reaction 1/2 [ScCl3]2(g) + 5/2 SiH2Cl2(g) → ScSi(s) + 3/2 SiHCl3(g) + 7/2 HCl(g) by r2SCAN+rVV10//rev-vdW-DF2 (remark: this method missed its lab check, putting depositions too far uphill) => ΔE_rxn (electronic) 3.98 eV, Gibbs reaction energy at 200 °C, all gases at 1 bar each 2.92 eV, Gibbs reaction energy at 300 °C, all gases at 1 bar each 2.71 eV, Gibbs reaction energy at 400 °C, all gases at 1 bar each 2.51 eV
reaction Ru(EtCp)2(g) + 31/3 O3(g) → Ru(s) + 14 CO2(g) + 6 H2(g) + 3 H2O(g) by RPBE//rev-vdW-DF2 (remark: this method missed its lab check, putting depositions too far uphill) => ΔE_rxn (electronic) -76.21 eV, Gibbs reaction energy at 200 °C, all gases at 1 bar each -84.11 eV, Gibbs reaction energy at 300 °C, all gases at 1 bar each -85.63 eV, Gibbs reaction energy at 400 °C, all gases at 1 bar each -87.14 eV
Ti(N(CH₃)₂)4(gas) + 6 SiH₂Cl₂(gas) → TiSi₂(solid) + 4 SiHCl₃(gas) + 4 CH₃NCH₂(gas) + 6 H₂(gas) by optB88-vdW//rev-vdW-DF2 (remark: this method missed its lab check, putting depositions too far uphill) => ΔE_rxn (electronic) 4.93 eV, Gibbs reaction energy at 200 °C, all gases at 1 bar each 0.05 eV, Gibbs reaction energy at 300 °C, all gases at 1 bar each -0.79 eV, Gibbs reaction energy at 400 °C, all gases at 1 bar each -1.65 eV
reaction MoO2(acac)2(g) + H2(g) → Mo(s) + 6 CO(g) + 4 CH4(g), acac: acetylacetonate by RPBE//rev-vdW-DF2 (remark: this method missed its lab check, putting depositions too far uphill) => ΔE_rxn (electronic) 4.05 eV, Gibbs reaction energy at 200 °C, all gases at 1 bar each -2.33 eV, Gibbs reaction energy at 300 °C, all gases at 1 bar each -3.55 eV, Gibbs reaction energy at 400 °C, all gases at 1 bar each -4.75 eV
net reaction WCl₆(gas) + 3 CH₃CH(CH₃)OH(gas) → W(solid) + 3 CH₃C(CH₃)O(gas) + 6 HCl(gas) by optB88-vdW//rev-vdW-DF2 (remark: this method missed its lab check, putting depositions too far uphill) => ΔE_rxn (electronic) 3.76 eV, Gibbs reaction energy at 200 °C, all gases at 1 bar each -0.65 eV, Gibbs reaction energy at 300 °C, all gases at 1 bar each -1.41 eV, Gibbs reaction energy at 400 °C, all gases at 1 bar each -2.17 eV
reaction Rh(CH2CHCH2)3(g) + 9/4 chd(g) → Rh(s) + 15/4 C6H6(g) + 21/4 H2(g), chd: 1,3-cyclohexadiene by optB88-vdW//rev-vdW-DF2 (remark: this method missed its lab check, putting depositions too far uphill) => ΔE_rxn (electronic) -1.45 eV, Gibbs reaction energy at 200 °C, all gases at 1 bar each -5.63 eV, Gibbs reaction energy at 300 °C, all gases at 1 bar each -6.29 eV, Gibbs reaction energy at 400 °C, all gases at 1 bar each -6.97 eV
reaction Ir(EtCp)(cod)(g) + 26/5 N2H4(g) → Ir(s) + 52/5 HCN(g) + 13/2 H2(g) + 23/5 CH4(g), cod: 1,5-cyclooctadiene by r2SCAN+rVV10//rev-vdW-DF2 (remark: this method missed its lab check, putting depositions too far uphill) => ΔE_rxn (electronic) 9.36 eV, Gibbs reaction energy at 200 °C, all gases at 1 bar each -4.19 eV, Gibbs reaction energy at 300 °C, all gases at 1 bar each -6.47 eV, Gibbs reaction energy at 400 °C, all gases at 1 bar each -8.77 eV
reaction Pt(CH2CHCH2)2(g) → Pt(s) + 2 CH2CCH2(g) + H2(g) by r2SCAN+rVV10//rev-vdW-DF2 (remark: this method missed its lab check, putting depositions too far uphill) => ΔE_rxn (electronic) 2.03 eV, Gibbs reaction energy at 200 °C, all gases at 1 bar each 0.21 eV, Gibbs reaction energy at 300 °C, all gases at 1 bar each -0.10 eV, Gibbs reaction energy at 400 °C, all gases at 1 bar each -0.41 eV
reaction NiCp(NO)(g) + 11 O3(g) → Ni(s) + 5 CO2(g) + 3/2 H2(g) + NO(g) + 11 O2(g) + H2O(g) by RPBE//rev-vdW-DF2 (remark: this method missed its lab check, putting depositions too far uphill) => ΔE_rxn (electronic) -37.66 eV, Gibbs reaction energy at 200 °C, all gases at 1 bar each -42.76 eV, Gibbs reaction energy at 300 °C, all gases at 1 bar each -43.81 eV, Gibbs reaction energy at 400 °C, all gases at 1 bar each -44.84 eV
reaction Cu(hfac)(vtms)(g) + 3/2 (CH3)3CNH2(g) → Cu(s) + 1/2 Hhfac(g) + vtms(g) + 3/2 CH3C(CH2)CH3(g) + 3/2 HCN(g) + CO(g) + 3 HF(g), Hhfac: hexafluoroacetylacetone (enol), hfac: hexafluoroacetylacetonate, vtms: vinyltrimethylsilane, SiC5H12 by optB88-vdW//rev-vdW-DF2 (remark: this method missed its lab check, putting depositions too far uphill) => ΔE_rxn (electronic) 3.58 eV, Gibbs reaction energy at 200 °C, all gases at 1 bar each -1.55 eV, Gibbs reaction energy at 300 °C, all gases at 1 bar each -2.52 eV, Gibbs reaction energy at 400 °C, all gases at 1 bar each -3.48 eV